Calculated properties

Formula	Space group	Method	Volume [A^3/atom]
Ta3CN2	Amm2	PBE	11.8